* cubic TiN(100) grown on CaF2-type NiSi2(110): r²SCAN+rVV10 W_sep 1.50 J/m^2, minimum distance across the interface d_min 2.72 Å, junction contact potential -1.83 eV